DFT (PBE) predicts that Ru4AlGe3 (Im-3m) (remark: doubtful) has a density of states N(E) averaged over approximately E$_{F}$ ± 0.4 eV of 0.329 states/eV per atom. DFT (PBE) gives N substituting for C (next to 4 Ta) in TaSiC2 (P63mc) (1 in 24) a density of states N(E) averaged over approximately E$_{F}$ ± 0.4 eV of 0.276 states/eV per atom. r2SCAN meta-GGA gives a Zn-for-Co substitution in Fe$_{5}$Co$_{2}$ (Fmmm, orthorhombic) (doped with 12.5% zinc) a density of states N(E) averaged over approximately E$_{F}$ ± 0.4 eV of 0.551 states/eV per atom, a spin polarization near E$_{F}$ of -50.86 %, a total spin magnetic moment of the cell of 66.33 Bohr magnetons and a maximum site-projected spin moment of 2.880 Bohr magnetons. DFT-LDA predicts that a neutral Ge-on-Si antisite (next to 1 C) in Si$_{2}$CGe (R3m, rhombohedral) (28 atoms per supercell) has a density of states N(E) averaged over approximately E$_{F}$ ± 0.4 eV of 0.117 states/eV per atom. DFT (PBEsol) gives MnCo$_{4}$Ni$_{3}$ (P-4m2, tetragonal) a density of states N(E) averaged over approximately E$_{F}$ ± 0.4 eV of 1.121 states/eV per atom, a spin polarization near E$_{F}$ of -29.77 % and a maximum site-projected spin moment of 3.024 Bohr magnetons. DFT (PBEsol) predicts that Co6PdPtSi8 (R3) has a density of states N(E) averaged over approximately E$_{F}$ ± 0.4 eV of 0.351 states/eV per atom and a mixing energy relative to Co$_{3}$PtSi$_{4}$ and Co$_{3}$PdSi$_{4}$ in the R3 structure of -0.332 meV/atom. DFT (PBE) predicts that VZn$_{3}$ (Pm-3m, cubic) has a density of states N(E) averaged over approximately E$_{F}$ ± 0.4 eV of 0.546 states/eV per atom. DFT (PBE) predicts that neutral interstitial Si in Sc$_{2}$Pt$_{3}$Si$_{2}$ (Pbam, orthorhombic) (28 atoms per supercell) has a density of states N(E) averaged over approximately E$_{F}$ ± 0.4 eV of 0.317 states/eV per atom. DFT-LDA gives a P-for-S substitution in Pt$_{2}$SSe$_{3}$ (P3m1, trigonal) (1 of 4 replaced) a density of states N(E) averaged over approximately E$_{F}$ ± 0.4 eV of 0.243 states/eV per atom. DFT (PBEsol) gives HfZrNb$_{4}$C$_{2}$N$_{4}$ (C2/m, monoclinic) a density of states N(E) averaged over approximately E$_{F}$ ± 0.4 eV of 0.401 states/eV per atom and a mixing energy relative to ZrNb$_{2}$CN$_{2}$ and HfNb$_{2}$CN$_{2}$ in the Immm structure of 0.068 meV/atom. DFT-LDA gives a Ni-for-Co substitution in A15 V$_{3}$Co (1 of 8 replaced) a density of states N(E) averaged over approximately E$_{F}$ ± 0.4 eV of 1.067 states/eV per atom. r2SCAN meta-GGA predicts that HfNbC$_{2}$ (P4/mmm, tetragonal) has a density of states N(E) averaged over approximately E$_{F}$ ± 0.4 eV of 0.259 states/eV per atom. DFT-LDA predicts that Co$_{5}$AgPd (P2$_{1}$/m, monoclinic) has a density of states N(E) averaged over approximately E$_{F}$ ± 0.4 eV of 1.105 states/eV per atom, a spin polarization near E$_{F}$ of -65.36 % and a maximum site-projected spin moment of 1.689 Bohr magnetons. r²SCAN+SOC gives ZrTi$_{7}$N$_{4}$ (Amm2, orthorhombic) a density of states N(E) averaged over approximately E$_{F}$ ± 0.4 eV of 0.479 states/eV per atom. r2SCAN meta-GGA gives an Al-for-Ge substitution (next to 4 Ge) in Sn$_{3}$Ge$_{5}$ (R3, rhombohedral) (1 of 20 replaced) a density of states N(E) averaged over approximately E$_{F}$ ± 0.4 eV of 0.263 states/eV per atom. r2SCAN meta-GGA gives AuAlGa (F-43m, cubic) a density of states N(E) averaged over approximately E$_{F}$ ± 0.4 eV of 0.281 states/eV per atom and a mixing energy relative to AuAl$_{2}$ and AuGa$_{2}$ in the Fm-3m structure of 2.088 meV/atom. DFT (PBE) gives a neutral Nb vacancy in Ta2Nb2CuAgAl10 (I4/mmm) (32-atom cell) a density of states N(E) averaged over approximately E$_{F}$ ± 0.4 eV of 0.417 states/eV per atom. DFT (PBE) predicts that GeSiCSn (R3m) has a density of states N(E) averaged over approximately E$_{F}$ ± 0.4 eV of 0.058 states/eV per atom. DFT (PBE) predicts that a Ni-for-Ag substitution (site 2 of 4) in AgAlTe$_{2}$ (Pm, monoclinic) (1 of 8 replaced) has a density of states N(E) averaged over approximately E$_{F}$ ± 0.4 eV of 0.446 states/eV per atom. DFT-LDA predicts that a neutral Si vacancy in Co3NiSi8 (Pm-3m) (24-atom cell) has a density of states N(E) averaged over approximately E$_{F}$ ± 0.4 eV of 0.382 states/eV per atom. AM05 gives a substitutional Mo dopant in Mn (Fm-3m, cubic) (doped with 12.5% molybdenum) a density of states N(E) averaged over approximately E$_{F}$ ± 0.4 eV of 1.443 states/eV per atom, a total spin magnetic moment of the cell of 0.006 Bohr magnetons and a maximum site-projected spin moment of 0.065 Bohr magnetons. DFT (PBE) gives LiAg$_{7}$ (Fm-3m, cubic) a density of states N(E) averaged over approximately E$_{F}$ ± 0.4 eV of 0.289 states/eV per atom. DFT (PBE) predicts that a neutral vacancy on the C sublattice (site 2 of 3) in Ti$_{8}$C$_{5}$ (R-3m, rhombohedral) (26 atoms per supercell) has a density of states N(E) averaged over approximately E$_{F}$ ± 0.4 eV of 0.517 states/eV per atom. WC gives GaAlNAs (P3m1, trigonal) a density of states N(E) averaged over approximately E$_{F}$ ± 0.4 eV of 0.136 states/eV per atom.